Calculated properties

rhombohedral CoNiSi4 (No. 166) | r²SCAN | G-modulus: 89 GPa | Young's modulus E: 230 GPa
rhombohedral Sc2GeSe (No. 166) | the RPA on formation and cohesion (on r2SCAN's orbitals) | RPA cohesive energy: 4.88 eV/atom | random-phase-approximation (RPA) formation energy: -1.36 eV/atom
La3CuSnSe7 (P63), (10-12) surface | r²SCAN | E_surf: 0.55 J m⁻²
hexagonal NaPt6Ge4 (No. 187) | r²SCAN | G-modulus: 38 GPa | Young's modulus E: 107 GPa
tetragonal Ti3Te2 (No. 139) | PBEsol+DMFT at 600 K with a fixed double counting | proportion of states on the magnetic ions at the poorer edge of the DMFT band gap, defined as 0 if the gap is absent or set by a broad band: 0.00 %
rock-salt NaCl | diffusion Monte Carlo on cohesion (with LDA's fixed nodes, against r2SCAN) | ΔE_coh (DMC − DFT): 0.06 eV/atom
cubic Fe5Al8 (No. 217) | r²SCAN | ΔE_f: -0.21 eV/atom
MnIr8 (I4/mmm) | r²SCAN | magnetization M: 0.13 μB/atom
monoclinic CaAlSiN3 (No. 9) | r²SCAN | magnetization M: 0.00 μB/atom
chalcopyrite AgInSe2 (No. 122) | the relaxation of a second structure type (r2SCAN+rVV10) | calculated band gap E_g in the α-NaFeO2-type structure with the functional used: 0.00 eV
monoclinic Ba3P14 (No. 14) | r²SCAN | bulk modulus B: 23 GPa
monoclinic Sb2AsS2 (No. 12) | the RPA on formation and cohesion (on r2SCAN's orbitals) | RPA cohesive energy: 2.97 eV/atom | random-phase-approximation (RPA) formation energy: -0.221 eV/atom
tetragonal Cs2PBr5 (No. 107) | HSE | calculated energy band gap: 3.19 eV
orthorhombic Hf3V2Ga6 (012) (No. 59) | r²SCAN | E_surf: 1.86 J m⁻²
orthorhombic BaCaSn (No. 62) | HSE | calculated minimum direct band gap: 0.69 eV | calculated E_g^SOC: 0.58 eV
monoclinic NaH5P2O6 (010) (No. 9) | r²SCAN | E_surf: 0.33 J m⁻²
trigonal Y6MgSi2S14 (No. 143), ion: Mg, by: vacancy, directions: 1 | r2SCAN (on a learned potential's structures, which DFT didn't relax again where its forces were small, with any size correction from that potential's own relaxations) | activation energy for magnesium migration by the vacancy mechanism along the most favourable path: 1.18 eV
orthorhombic NbCoAs (No. 62) | r2SCAN+rVV10 | maximum local magnetic moment: 0.83 μB | net magnetization: 0.23 T | magnitude of the spin polarization at the Fermi level: 6 % | energy of the lowest non-ferromagnetic order relative to the ferromagnetic state: 23 meV per magnetic atom
Co2Sc2O3S2 (Imm2), (031) surface | r²SCAN (remark: perhaps lowered by a distortion) | E_surf: 0.70 J m⁻²
monoclinic RbAgHfTe3 (No. 11) | r2SCAN+rVV10 | ΔE_f: -0.91 eV/atom
NbVCr (Imma) | PBEsol+DMFT at 600 K with a fixed double counting | proportion of states on the magnetic ions at the poorer edge of the DMFT band gap, defined as 0 if the gap is absent or set by a broad band: 0.00 % | site-averaged persistent magnetic moment μ_Cr in DMFT: 0.11 μB
hexagonal LiBaSb (No. 194) | HSE | calculated minimum direct band gap: 1.46 eV
orthorhombic TiCoSi (210) (No. 62) | r²SCAN | E_surf: 2.37 J m⁻²
cubic Li2CuSb (No. 216) | r2SCAN+rVV10 | bulk modulus B: 59 GPa